Bi₂PbO₄ (space group Cmc2₁) by r2SCAN+rVV10 → electric field gradient V_zz at the Bi site -59.70 10²¹ V/m², EFG asymmetry parameter η at Bi 0.26, C_Q(²⁰⁹Bi) 609.15 MHz
BiAuCs₂ (space group Cmcm), element: Bi by r2SCAN+rVV10 with spin-orbit coupling → electric field gradient V_zz at the Bi site -41.86 10²¹ V/m², EFG asymmetry parameter η at Bi 0.05, C_Q(²⁰⁹Bi) 427.1 MHz, ν_NQR of the highest-frequency ²⁰⁹Bi line 71.2 MHz
Bi₃Mg₄Cs (space group P4/mmm), element: Bi by DFT (PBE) → electric field gradient V_zz at the Bi site 4.51 10²¹ V/m², EFG asymmetry parameter η at Bi 0.00, C_Q(²⁰⁹Bi) 46.00 MHz, ν_NQR of the highest-frequency ²⁰⁹Bi line 7.70 MHz